CaSn3O4, sheet, +3% biaxial strain in its plane by PBEsol+D3(BJ) (remark: doubtful) => IP 4.83 eV
As4Se4BrClI2, 2D sheet, uniaxially strained by +2.25% along a shortest lattice vector, transverse dimensions unchanged by HSEsol => IP 5.94 eV
ZrPI, sheet, +1% biaxial strain in its plane by LDA (remark: doubtful) => IP 6.57 eV
BaSn3O4, 2D sheet by vdW-DF-cx (remark: doubtful) => IP 4.99 eV
BiSb3Se6, 2D sheet by HSE06@PBE => IP 5.87 eV
PtSSe, 2D sheet, both in-plane lattice constants changed by -0.8% by rev-vdW-DF2 (remark: doubtful) => IP 5.70 eV
MgCdCl4, 2D sheet, uniaxial ΔL/L0 = -2% along the in-plane direction orthogonal to a shortest lattice vector by PBE+D3(BJ) => IP 7.88 eV
Mo3Se5S, 2D sheet, both in-plane lattice constants changed by +0.75% by PBE (remark: doubtful) => IP 5.56 eV
WS2, 2D sheet, both in-plane lattice constants changed by +2% by r2SCAN => IP 5.76 eV
AuBr, 2D sheet, uniaxial ΔL/L0 = +3% along the in-plane direction orthogonal to a shortest lattice vector by TPSS => IP 5.43 eV
WMoSe4, 2D sheet by SCAN => IP 5.39 eV
Hf4P2Se3OCl2, 2D sheet by PBEsol (remark: doubtful) => IP 5.27 eV